Simulation summary

When awaruite (FeNi$_{3}$) (transition: Curie) is calculated with r2SCAN linear response, the Curie temperature T$_{C}$ in the mean-field approximation (linear-response method) is 1741 K, the Curie-Weiss temperature from linear response is 1741 K and the magnon bandwidth from linear-response theory is 247 meV.
We ran r2SCAN+rVV10 on Ti2RuO7 (P21/c) and found that its ΔH$_{f}$ is -2.4 eV per atom.
When Ba4H7 (P63/mmc) is calculated with DFT (r2SCAN), the atomic volume is 19 Å³ per atom.
We ran DFT (r2SCAN) on MnGaB (Imma) and found that its D$_{calc}$ is 6.44 g/cm^3, its energy above the lowest-energy combination of other phases is 50 meV atom⁻¹, its atomization energy per atom is 4.35 eV per atom and its D(E$_{F}$) is 0.34 per eV per atom.
When Cr2GeTe3 (P-31m) is calculated with r2SCAN+rVV10 (remark: the magnetic order is undecided), the magnetic moment is 1.3 μB/atom.
When AgNbO4 (P-1) is calculated with DFT (r2SCAN), the largest atom-resolved magnetic moment is 0.50 μ_B, the magnetisation μ$_{0M}$ is 0.00 T and the ferromagnetic stabilization energy relative to the lowest competing magnetic order is -8 meV per magnetic atom.
We ran DFT (r2SCAN) on Sc$_{3}$GaO$_{4}$ (P$\bar{1}$) and found that its atomic volume is 13 Å³ per atom.
We ran r2SCAN+U on Fe$_{2}$Ti$_{8}$O$_{19}$ (Amm2) and found that its magnetic moment is 0.0 μB/atom.
When V$_{2}$AgAl (P4/nmm) is calculated with DFT (r2SCAN), the atomic volume is 15 Å³ per atom.
We ran r2SCAN+rVV10 on NbSbSe$_{4}$ (P4$_{1}$22) and found that its ΔH$_{f}$ is -0.6 eV per atom.
We ran hybrid DFT (HSE06) on Mn(NH$_{2}$)$_{2}$ (I$\bar{4}$2d) and found that its theoretical bandgap energy is 2.7 eV.
When OsSbTe (P2$_{1}$/c) is calculated with G0W0@r2SCAN (with r2SCAN's spin-orbit coupling added), the theoretical minimum direct band gap (G0W0+SOC) is 1.40 eV and the theoretical energy difference between the lowest direct and fundamental quasiparticle gaps (G₀W₀ including spin–orbit coupling) is 0.24 eV.